## Mn2NiBi2 (P6_3mc)
r2SCAN results
enthalpy of formation: -0.09 eV/atom

## Ni5BSe2 (I4/mcm)
PBE results
enthalpy of formation: -0.07 eV/atom

## LaPtAu (Pmma)
r2SCAN+rVV10 results
enthalpy of formation: -0.96 eV/atom

## Li3NiGa2 (Imm2)
r2SCAN results
enthalpy of formation: -0.31 eV/atom

## YAuGe (P-6m2)
r2SCAN results
enthalpy of formation: -0.90 eV/atom

## CaCO3·6H2O (C2/c)
r2SCAN+rVV10 results
enthalpy of formation: -1.38 eV/atom

## Ni2AlSi (Fm-3m)
r2SCAN results
enthalpy of formation: -0.54 eV/atom

## BiSe2 (bismuth diselenide) (C2/m)
HSE06+D3 results
enthalpy of formation: -0.30 eV/atom

## TmHf3Ni4 (Pm)
r2SCAN results
enthalpy of formation: -0.48 eV/atom

## Na3P (sodium phosphide) (P6_3cm)
HSEsol results
enthalpy of formation: -0.39 eV/atom
experiment: Na3P (Na3As type, P63/mmc): formation enthalpy = -32 kcal/mol

## Sr7Mn3F20 (R-3m)
r2SCAN+U results
enthalpy of formation: -3.83 eV/atom

## NaMnO4 (I41/a), no spin
r2SCAN results
enthalpy of formation: -1.47 eV/atom

## B1 thorium monoantimonide
r2SCAN+rVV10 results
enthalpy of formation: -1.08 eV/atom

## Li2GeO3 (lithium metagermanate) (Cmc2_1)
PBE0 results
enthalpy of formation: -2.04 eV/atom

## ZrNbAs (Pnma)
r2SCAN results
enthalpy of formation: -0.99 eV/atom

## Mn3CoNi2Sb3 (P3m1)
r2SCAN results
enthalpy of formation: -0.30 eV/atom

## TiRuGe (Ima2)
r2SCAN results
enthalpy of formation: -0.72 eV/atom

## Li3Ni3NbO8 (C2/m)
r2SCAN results
enthalpy of formation: -1.85 eV/atom

## Cr2VO5 (Cmcm)
r2SCAN+U results
enthalpy of formation: -2.36 eV/atom

## ordered NpIn2.5Ga0.5 (Pbam)
r2SCAN results
enthalpy of formation: -0.41 eV/atom

## K2PtAs2 (Cmcm)
r2SCAN+rVV10 results
enthalpy of formation: -0.60 eV/atom

## MnPd2Bi (Fm-3m)
r2SCAN+rVV10 results
enthalpy of formation: -0.30 eV/atom

## double perovskite Ca2FeOsO6 (P21/c)
r2SCAN results
enthalpy of formation: -2.25 eV/atom

## PtRh2O4 (P-3m1)
r2SCAN results
enthalpy of formation: -0.72 eV/atom

## Cs2CaO2 (Ibam)
r2SCAN results
enthalpy of formation: -1.86 eV/atom

## Rb2PdF5 (P4/mmm)
r2SCAN results
enthalpy of formation: -2.35 eV/atom

## ScSbTe3 (R3m)
r2SCAN+D4 results
enthalpy of formation: -0.77 eV/atom

## Cs2GeP2 (Ibam)
r2SCAN results
enthalpy of formation: -0.52 eV/atom

## Fe(OH)3 (R3c)
r2SCAN results
enthalpy of formation: -1.23 eV/atom
experiment: Fe(OH)3 (phase not stated): formation enthalpy = -823 kJ/mol (298.15 K)

## GaWCl6 (P2_1/m)
r2SCAN+U+rVV10 results
enthalpy of formation: -1.16 eV/atom

## Cs2Ta3I5Br4 (C2/m)
rev-vdW-DF2 results
enthalpy of formation: -0.95 eV/atom

## ScNiSi2 (Cmcm)
r2SCAN results
enthalpy of formation: -0.77 eV/atom